crystal; space group; case; method; remark; result
HfZrO4; Pc, monoclinic; W_Hf-O_i complex, polar orthorhombic phase, Hf and Zr in alternate (001) planes, charge 0, at a 3-fold site of O, C1 symmetry, local vibrational mode: the 2nd highest of 2, mostly of atoms other than the defect's O; PBEsol at r²SCAN's lattice; "its lab check passed, but had no case like this; may lie within the host's longitudinal optical band"; harm. freq. 796 1/cm
HfN; Fm-3m, cubic; free-standing (110) nanofilm (thickness 1.12 nm), 7 atomic layers; RPBE on rescaled r²SCAN geometries; -; electronic density of states at the Fermi energy, N(EF) 0.357 states/(eV atom)
gas-phase reaction SnCl3I + HI → SnCl2I2 + HCl; -; -; PW6B95-D3(BJ)//ωB97X-D3(BJ); -; enthalpy of reaction at 298 K -24.6 kJ mol⁻¹
the reactant complex of the gas-phase oxidative addition Ru(CH2CHCH2)2 + CH4 → RuH(CH2CHCH2)2(CH3); -; singlet; PW6B95-D3(BJ)//ωB97X-D3(BJ); not checked against measurements; H − H(separated reactants) at 298 K -26.7 kJ mol⁻¹
Al(CH3)2Cl adsorbed on Al/Ni-terminated NiAl(110) precovered with 1.2 iPr-dad per nm²; -; 1.64 nm² cell, iPr-dad: 1,4-diisopropyl-1,4-diazabutadiene; r²SCAN+rVV10//rev-vdW-DF2; "the same calculation in rev-vdW-DF2 missed its lab check on clean surfaces; the clean surface's cell may differ in width"; ΔΔE_ads vs. clean surface (positive = weaker binding) -0.24 eV
Ge; -; Mn_Ge center, at the measured lattice, charge -2, spin 5/2, about Td symmetry, nucleus: Ge with 4 Ge at 2.43 to 2.46 Å, 3.99 Å from the atom with the most spin, mean of 12 alike; HSE06; the isotropic part lacks core polarization; "⁷³Ge hyperfine principal value A1 (ordered by increasing magnitude) -2.66 MHz; ⁷³Ge hyperfine principal value A2 (ordered by magnitude) -2.66 MHz; largest-magnitude principal value of the ⁷³Ge hyperfine tensor -3.00 MHz"
a-In–Ga–Zn–O with cation ratio In:Ga:Zn = 3:1:2; -; "In atom (neighbours O at 2.13, 2.16, 2.16, 2.24, 2.27 and 2.28 Å; nearest metal Ga at 2.94 Å; 1.95 Å from the defect) at an O vacancy (charge +2; the missing O was bonded to 2 In, 1 Ga and 1 Zn; nearest metals In at 1.9 Å, Ga at 2.0 Å, In at 2.6 Å, In at 2.9 Å and Zn at 3.2 Å)"; r2SCAN; "such values missed their lab check, which had only other elements; a learned potential made the glass; includes a lasting rearrangement of the glass"; "¹¹⁵In NQCC (C_Q) 238 MHz; asymmetry ηQ of the quadrupole coupling tensor 0.57"
ZnO; -; N_O-Vac_Zn complex, net spin 1 μB at charge 0 and 2 μB at charge -1, in a metastable form at charge 0; HSE06; "one charge is never the lowest (negative U); may be a broken-symmetry spin state; such energies were too low in their lab check"; "Eem^vert (e⁻ capture, initial q = 0) 0.95 eV; vertical photoionization energy for electron emission from charge state -1 2.37 eV; photon energy of vertical emission on hole capture at charge -1, if radiative 0.17 eV; E_abs for hole photoemission to the valence band from q = 0 (vertical) 1.60 eV"
bare rutile TiO2(110); -; ordered monolayer of the alcohol C18H38O (R-OH → RO* + H*, R = octadecyl, H* on a surface anion), 2.61 molecules per nm², 1 per cell; BEEF-vdW on rev-vdW-DF2 geometries; "this kind of calculation missed its lab check; sensitive to the slab's thickness; such changes were mostly too negative"; work function shift relative to the uncoated surface, from the vacuum potential step in the absence of band bending -1.23 eV
pristine Cu(111) surface; -; reaction N2H4 → NH2* + NH2* (dissociative adsorption), 0.88 nm² cell; r²SCAN+rVV10; not checked against measurements; "adsorption energy before reaction (negative if bound) -0.98 eV; overall reaction energy, from the separated reactants to the product -2.11 eV"
H-transfer step from adsorbed CH3CH2CH2CH to the Pt(111) surface, CH3CH2CH2CH* → CH3CH2CH2C* + H*; -; -; RPBE//rev-vdW-DF2; -; barrier height from the adsorbed reactant to the transition state 0.28 eV
ferroelectric o-phase (Pca21) Hf0.5Zr0.5O2 (001) layer between two grounded Ti-terminated TiN (111) contacts; -; 8 cation planes thick, ordered alloy, rock-salt TiN strained to fit the film, abrupt single-domain model, polarization counted from cubic fluorite, with 1/2 N added for each outermost cation at its top interface, polarized away from the top interface; TASK on r²SCAN+rVV10 geometries; "the same calculation in HSE06 missed its lab check; the film became distorted at an interface"; φBn at the interface where P points from the film into the electrode 0.50 eV
Si(100)-(2×1), with one H on each dimer atom; -; gain peak (mostly the C-H stretch of CH bonded to two C) in the infrared difference spectrum (after less before, reacting groups only, field normal to the surface, 20 cm-1 line width) of the step Si-H* + SiPh(OMe)3 → Si-SiPh(OMe)2* + MeOH, 1.2 nm² cell; r²SCAN+rVV10; the product may have lower forms; harm. freq. 3172 1/cm
a bilayer of MoSSe (S-Mo-Se from the bottom) on MoSSe (Se-Mo-S from the bottom) in AbA AbA stacking; -; under a vertical pressure of 2 GPa, sites lettered from the bottom, anions in capitals; optB86b-vdW; "not checked against measurements; sensitive to the choice of valence shells"; "relative enthalpy ΔH with respect to AbA BcB stacking 144.44 meV per unit cell; spacing of the atomic planes bounding the van der Waals gap 3.395 Å"
zinc-blende GaAs; F-43m; S on As's site, in its lowest form at each charge; DD-r²SCAN; -; "relaxation volume for q = +1, EF at the VBM -1.9 Å^3; defect relaxation volume in charge state +1 at EF = E_CBM 16.4 Å^3; formation energy shift per percent of tensile biaxial (001) strain, q = +1, at EF = EV 10 meV/%; formation energy change per unit tensile strain under [110] uniaxial stress, q = +1, EF at the valence band maximum 5 meV/%"
pristine (001) facet of m-HfO2; -; "C atom (in C4H10AlO; bonded to 3 H and Al) of reacted AlMe2(OiPr) (split into C4H10AlO (on Hf and O) and CH3 (on Hf)), coverage 0.95 per nm²"; r²SCAN ΔSCF on r²SCAN+rVV10 geometries; "its lab check passed, but had no case like this; the surface is metastable, as it has a lower form; other products may be lower"; binding energy Eb of the carbon 1s level with respect to the vacuum level of the surface without adsorbates (calibrated to one measured line) 288.99 eV
GaF3(01-12) (6-fold coordinated site); -; reaction Ga* + F* + Ga(NMe2)3(g) → Ga(NMe2)* + GaF(NMe2)2(g) at a top Ga atom (originally bonded to 6 F), 2.01 nm² cell; RPBE//r²SCAN+rVV10; "not checked against measurements; a state may be metastable"; ΔE_uptake of the ligand 0.02 eV
a-In-Ga-O (cation ratio In:Ga = 1:2); -; O atom (neighbours Ga at 1.81 Å (which has 4 O), Ga at 1.85 Å (4 O), Ga at 1.91 Å (4 O)), defect-free, quenched sample 7; LAK ΔSCF on r²SCAN geometries; "not checked against measurements; a learned potential made the glass"; XPS chemical shift ΔEb of the O 1s level relative to its mean in the defect-free film 0.42 eV
InAl3P4; P-43m, cubic; Cl_P center, an ordered alloy; r²SCAN with HSE06 band edges; the host's gap may be too narrow; "(+2/0) level relative to the valence band maximum 1.68 eV; (+2/0) level's depth below the conduction band minimum 0.73 eV"
a-In–Ga–Zn–O with cation ratio In:Ga:Zn = 1:1:2; -; "Zn atom (bonded to 4 O; 3.62 Å from the defect) at interstitial H (charge +1; as a hydroxyl; nearest metals Zn at 2.3 Å, Zn at 2.4 Å, Ga at 2.8 Å, Zn at 3.1 Å and Ga at 3.2 Å)"; HSE06 on r²SCAN geometries; "such values missed their lab check; a learned potential made the glass"; ⁶⁷Zn NQCC (C_Q) -16.2 MHz
Ru2Si; Pnma, orthorhombic; isolated [100] nanowire with a diameter of 0.87 nm, made, 24 atoms per repeat, as Ru16Si8; r2SCAN; "this method missed its lab check on elements' work functions; partly reconstructed from the ideal cut"; workfunction ϕ 4.59 eV
amorphous Ga-Zn oxide (Ga:Zn = 2:1); -; O atom (bonded to 3 Ga at 1.84 to 2.22 Å), defect-free, quenched sample 3; LAK on r²SCAN geometries; "such values missed their lab check; a learned potential made the glass"; electric quadrupole coupling constant C_Q of the O-17 nucleus 5.36 MHz
interstitial O near the interface of SiO2 on the polar faces of Al0.25Ga0.75N; -; 2.4 Å into the Al0.25Ga0.75N from interface 2, the N face, (000-1), of Al0.25Ga0.75N against SiO2, bonded to 2 Al + 2 Ga at charge +2, bonded to 2 Al + 1 Ga at charge -2; HISS; "one site in one model; a metastable level in HSE06; the same calculation in HSE06 missed its lab check"; 0/-1 CTL relative to the Al0.25Ga0.75N VBM 3.32 eV
α-cristobalite SiO2(101) with 4.9 single silanols per nm²; -; "band of the O-H stretch of OH bonded to Hf (the lower in wavenumber of 2 such; one mode per cell) at the reacting site before the step O-HfCl(OH)2* + H2O → O-Hf(OH)3* + HCl (earlier: HfCl4 binds at O-H and loses Cl as HCl, then H2O replaces the grafted group's Cl with OH, releasing HCl (twice)), 1.6 nm² cell"; PBEsol; not checked against measurements; per-cell infrared absorption intensity for light polarized normal to the surface 25 km/mol